DFT results

[DFT (PBEsol)] half-Heusler TiPtGe (F-43m), +0.5% biaxial strain in the (111) plane: theoretical lowest direct band-gap energy E_dir = 1.770 eV
[PET-OMat-S (machine-learned potential)] InAl2N3 (P3m1), uniaxial [11-20] strain of +3%: lowest optical-branch frequency at the BZ center (negative for an imaginary mode) = 111.2 cm-1
[r2SCAN+rVV10] CoNiSn4 (R-3m) (remark: doubtful: it includes the strain energy of another functional's geometry): formation energy = -0.1 eV per atom
[revPBE] RuCoAl2 (I4/mmm), +2% uniaxial strain along [100], other dimensions held (remark: doubtful): average DOS within approximately ±0.2 eV of the Fermi level = 0.513 states/eV per atom
[DFT (PBE)] Co2Cu2InGa (P-6m2): density of states at the Fermi energy = 0.561 states/eV per atom, spin polarisation in the vicinity of the Fermi level = -21.33 %, maximum local spin moment = 1.105 μ_B
[PBE+D3(BJ)] TaWMo2S8 (Pmm2), uniaxial [100] strain of +2.4%: volume per atom = 18 Å³/atom
[DFT (PBEsol)] Sb2POBr (P4/nmm), cell parameters taken from Sb2POCl: average DOS within approximately ±0.2 eV of the Fermi level = 0.178 states/eV per atom
[GFN1-xTB (tight binding)] Mo2Si5C7 (R3m), at 2 GPa: average DOS within approximately ±0.4 eV of the Fermi level = 0.396 states/eV per atom